Calculations on the reactant complex of the gas-phase addition Mo((CH3)3CN)2Cl2 + H2O → Mo((CH3)3CNH)((CH3)3CN)(OH)Cl2 (singlet state) with ωB97X-D3(BJ) yield an entropy at 298 K and 1 bar relative to the separated reactants of -145.9 J/(mol K) and a total Hirshfeld charge on the first reactant's atoms of -0.15 e. Calculations on the Zn-Co pair (Zn_Si–Coᵢ) in Si (ground-state configuration in each charge state) with DD-r²SCAN (remark: the spin is unsure) yield a transition level above valence band (+1/0) of 0.08 eV, a pressure coefficient of the transition level's height above the valence band (+1/0) of -4 meV/GPa and a pressure coefficient of the transition level's depth below the conduction band (+1/0) of -13 meV/GPa. With RPBE ΔSCF on r²SCAN+rVV10 geometries, we obtain for a Si atom (in SiH3; bonded to 3 H, and to 3 Ta of the surface; one of 2 alike) of the adsorbed product of the step Si2H6 → SiH3* + SiH3* on bare Ta(110) slab (adsorbed at an areal density of 0.81/nm²) (remark: its lab check passed, but had no case like this; the product may have lower forms) a core-level Si 2p3/2 binding energy (from the Fermi level, calibrated to one measured line) of 99.50 eV. With r²SCAN-D4//ωB97X-D3(BJ), we obtain for the gas-phase formation of TaBrI₄ and HBr from TaBr₂I₃ and HI by protonolysis (remark: the same calculation in ωB97M-V missed its lab check on activation energies) an activation enthalpy at 298 K (from separated reactants, singlet path) of 20.8 kJ/mol. With binary-encounter-Bethe (BEB) theory on Hartree-Fock orbitals with an ωB97M-V threshold, we obtain for gaseous Co(allyl)(CO)2 (name: (allyl)dicarbonylcobalt) (remark: not checked against measurements; its ionization threshold is unsure) a total electron-impact ionization cross section at 8 eV of 0.0913 Å², a total electron-impact ionization cross section at 10 eV of 0.457 Å², a total electron-impact ionization cross section at 12 eV of 0.954 Å² and a total electron-impact ionization cross section at 15 eV of 2.02 Å². With LAK on r²SCAN geometries, we obtain for an In atom (bonded to 5 O; 3.47 Å from the defect) at an O vacancy (charge 0; the missing O was bonded to 3 In and 1 Zn; nearest metals In at 2.0 Å, In at 2.2 Å, In at 2.5 Å, Zn at 3.3 Å and In at 3.5 Å) in a-In-Zn-O (cation ratio In:Zn = 5:1) (remark: such values missed their lab check, which had only other elements; a learned potential made the glass; it may ionize in a larger cell) a quadrupole coupling C_Q of ¹¹⁵In of 277 MHz. With r²SCAN with half a core hole, we obtain for an O atom (neighbours Ga at 1.86 Å (which has 4 O), Ga at 1.90 Å (4 O), Zn at 2.05 Å (4 O), Zn at 2.10 Å (4 O)) in amorphous In-Ga-Zn oxide (In:Ga:Zn = 1:3:6) (defect-free, quenched sample 8, 1 eV broadening, energy scale calibrated to ZnO's measured peak) (remark: such values missed their lab check; a learned potential made the glass) an onset of the O K-edge absorption (where the cross-section reaches 0.25 Mb) of 533.55 eV, a centroid of the O K-edge absorption (over 528 to 548 eV) of 539.04 eV and a peak energy of the O K-edge absorption (the only peak) of 537.9 eV. With TASK on r²SCAN+rVV10 geometries, we obtain for a polar Pca2_1 Hf₀.₅Zr₀.₅O₂(001) slab between the (110) faces of two tungsten electrodes shorted together (8 cation planes thick, ordered alloy, bcc W strained to fit the film, abrupt single-domain model, polarization counted from cubic fluorite, with 1/2 O removed and 1/2 F added for each outermost cation at its top interface, polarized toward the top interface) (remark: not checked against measurements) an out-of-plane electric field in the film (negative if it opposes the polarization) of 2.3 MV/cm. Calculations on a surface Co atom (bonded to 9 Co, and to C and Al of the adsorbate; 0.1 Å above the adsorbate-free surface's top heavy atom) beside intact adsorbed AlMe2Cl on bare Co(0001) slab (adsorbed at an areal density of 1.19/nm²) with r²SCAN ΔSCF on r²SCAN+rVV10 geometries (remark: its lab check passed, but had no case like this; partly dissociated, with a bond stretched by over 18%; at best metastable, as a reacted form is lower; about the mean of a spin-split line) yield a core-level Co 2p3/2 binding-energy shift (relative to the substrate's own line) of -0.02 eV, an initial-state part of the Co 2p3/2 shift (relative to the substrate's own line) of -0.16 eV and a final-state (screening) part of the Co 2p3/2 shift (relative to the substrate's own line) of 0.14 eV. Calculations on the Hf-vacancy pair (Hf_Al–V_Al) in alpha-Al₂O₃ (space group R3̄c) (charge +1, spin 3/2, about C1 symmetry, nucleus: O with 3 Al at 1.84 to 2.00 Å, 3.06 Å from the atom with the most spin) with DD-PBE0 on HSE06 geometries (remark: the ground state is unsure) yield an isotropic ¹⁷O hyperfine coupling a of -18.7 MHz, an axial ¹⁷O hyperfine coupling b (A∥ = a + 2b) of -40.6 MHz, a quadrupole coupling eQVzz/h of ¹⁷O of -12.8 MHz and a net spin on the atom (in its Voronoi cell) of 0.780 electrons. Calculations on an F atom (bonded to Mo, and to Hf of the surface) of intact adsorbed MoF6 on fluorinated (1̄11) facet of m-HfO₂ (θ_F = 18.3 nm⁻²) (adsorbed at an areal density of 0.76/nm²) with r²SCAN ΔSCF on r²SCAN+rVV10 geometries (remark: not checked against measurements; the surface is metastable, as it has a lower form; a bond of the surface opens) yield a core-level F 1s binding-energy shift (relative to F bonded to Mo in gaseous MoF6) of 0.03 eV, an initial-state part of the F 1s shift (relative to F bonded to Mo in gaseous MoF6) of 1.01 eV and a final-state (screening) part of the F 1s shift (relative to F bonded to Mo in gaseous MoF6) of -0.98 eV. With PBEsol on r²SCAN geometries, we obtain for one impact of a neutral 50 eV Ar atom on initially bare Cu(111), after adding 9.1 Cl per nm² (incident along the normal, aimed at a point 0.1 Å from the highest atom, which is Cl, on a line that passes 0.11 Å from Cl 1.6 Å above the top and 1.10 Å from Cu 0.4 Å below the top, slab at 0 K) (remark: not checked against measurements; the adsorbed layer starts crowded, so much of this may come from its strain's release; collision chains can meet their periodic images in this cell; a longer run might end differently; one trajectory, not a mean) a lasting energy change (of the relaxed slab and whatever left it, at rest, over the untouched slab and the free projectile) of 0.83 eV. With binary-encounter-Bethe (BEB) theory on G0W0 levels//ωB97X-D3(BJ), we obtain for gaseous GaCl2(OCH2CF3) (name: dichloro(2,2,2-trifluoroethoxo)gallium) (remark: not checked against measurements) a total electron-impact ionization cross section at 100 eV of 17.3 Å², a total electron-impact ionization cross section at 200 eV of 14.9 Å², a total electron-impact ionization cross section at 500 eV of 9.50 Å² and a total electron-impact ionization cross section at 1000 eV of 6.00 Å². Calculations on NH₂-covered Al-terminated Ni₂Al₃(101̄1) (surface cell area 1.21 nm²) with rev-vdW-DF2 yield a work function (8.3 per nm²) of 2.42 eV, a mean Bader charge per adsorbate (8.3 per nm²) of -0.88 e, a work function (9.9 per nm²) of 2.63 eV and a mean Bader charge per adsorbate (9.9 per nm²) of -0.86 e. Calculations on the reaction Ni(dmap)2(g) + Al(CH3CH(CH2)CH3)3(g) → NiAl(s) + 2 CH3N(CH3)CH2C(CH3)O(g) + 3 CH3C(CH2)CH3(g) + 5/2 H2(g) (dmap: 1-dimethylamino-2-propoxide) with optB88-vdW//rev-vdW-DF2 (remark: this method missed its lab check, putting depositions too far uphill) yield an electronic reaction energy of 2.04 eV, a reaction free energy with each gas at 1 bar (200 °C) of -3.07 eV, a reaction free energy with each gas at 1 bar (300 °C) of -3.97 eV and a reaction free energy with each gas at 1 bar (400 °C) of -4.88 eV. Calculations on a free-standing (001) slab of monoclinic (P21/c) ZrO₂ with 6 cation layers (2×1 lateral cell (54 Å²), no adsorbates, 1 substitutional Hf at Zr sites, dopants in the subsurface cation layer) with one-shot HSE06 on r²SCAN+rVV10 orbitals and geometries (remark: not checked against measurements) yield a solution energy (taking up monoclinic HfO2 and giving off monoclinic ZrO2) of -0.003 eV per Hf. Calculations on the reaction Ge-O + CH3OH → Ge-OCH3 + H-O of one molecule with one Ge-O bond in GeO₂ (amorphous) (site selected as typical, Ge–O distance 1.76 Å, first shell of 4 O for the attacked Ge and 2 Ge for the leaving O, Ge–O–Ge = 126°) with r²SCAN on r²SCAN+rVV10 geometries (remark: not checked against measurements; a learned potential made the glass) yield an energy of the molecule beside the bond before it reacts (relative to the free gas and the empty glass) of -0.32 eV. With r2SCAN, we obtain for an O atom (bonded to 1 In, 1 Ga and 2 Zn; 3.09 Å from the defect) at interstitial H (charge +1; as a hydroxyl; nearest metals Ga at 2.4 Å, Zn at 2.5 Å, Ga at 2.7 Å, Zn at 2.8 Å and In at 2.9 Å) in In-Ga-Zn oxide (amorphous, 1:1:2 metal atomic ratio) (remark: such values missed their lab check; a learned potential made the glass) a quadrupole coupling C_Q of ¹⁷O of 3.01 MHz and a field-gradient asymmetry η of 0.55. With transition-state theory on rev-vdW-DF2, we obtain for an isolated C adatom on the bare RuAl(110) surface (remark: the same calculation in r2SCAN+rVV10 missed its lab check on barriers) a rate per path of hopping in the easiest direction (25 °C) of 5.9e-16 s⁻¹, a rate per path of hopping in the easiest direction (100 °C) of 2.3e-10 s⁻¹, a rate per path of hopping in the easiest direction (250 °C) of 0.00056 s⁻¹ and a rate per path of hopping in the easiest direction (400 °C) of 1.9 s⁻¹. With r2SCAN, we obtain for a Ga atom (neighbours O at 1.87, 1.93, 1.96 and 1.96 Å; H at 1.73 Å; nearest metal Ga at 3.03 Å; 1.72 Å from the defect) at interstitial H (charge -1; as H on metal; nearest metals Ga at 1.7 Å, In at 2.3 Å, Ga at 2.9 Å, Ga at 3.2 Å and In at 3.3 Å) in a-In-Ga-O (cation ratio In:Ga = 3:1) (remark: not checked against measurements; a learned potential made the glass; usually not the lowest form at this charge; without the cell's charged background, about 0.2 eV higher per unit of positive charge; with the core hole its sign may differ) an initial-state Ga 1s binding-energy shift (relative to its element's mean in the defect-free film) of -0.33 eV and an initial-state Ga 1s binding-energy shift (relative to the same atom without the defect) of -0.16 eV. With ωB97M-V//ωB97X-D3(BJ), we obtain for the vapor-phase conversion of GaH(CH₃)₂ and AlH₃ into GaH₂(CH₃) and AlH₂(CH₃) by exchange of ligands (remark: not checked against measurements) a transition-state enthalpy at 298 K (relative to the separated reactants, singlet path, step 2 of 2) of -55.5 kJ/mol. Calculations on the aqueous cleavage of the Si-As bond of SiH2(OH)-AsH2 (a cluster model of arsenic-doped silicon) by HF with H3O⁺ (3 more waters included explicitly, 1 mol dm⁻³ etchant with its components already associated, proceeds associatively) with r²SCAN-D4/SMD//B3LYP-D4 (remark: this method missed its lab check) yield a Gibbs energy of the fourth transition state relative to the separated reactants (Si-As breaks, 25 °C) of 36.0 kJ/mol and a Gibbs energy of the product complex relative to the separated reactants (25 °C) of -58.0 kJ/mol. With r²SCAN with semicore states, we obtain for an O atom (bonded to 3 In and 1 Zn at 2.06 to 2.30 Å) in amorphous In-Ga-Zn oxide (In:Ga:Zn = 2:3:1) (defect-free, quenched sample 8) (remark: such values missed their lab check; a learned potential made the glass) a quadrupole coupling C_Q of ¹⁷O of -2.43 MHz. With rev-vdW-DF2//r²SCAN+rVV10, we obtain for the removal of one surface atom as H2O(g) on tetragonal SrTiO₃(001) surface with SrO termination, bare to begin with, plus 9.9 adsorbed HCl per nm² (1.21 nm² surface cell) (remark: not checked against measurements; a rebuilt layer, which a real surface needn't reach; an upper bound) a removal energy (at the easiest site found, with any ligands taken from the surface) of 1.30 eV.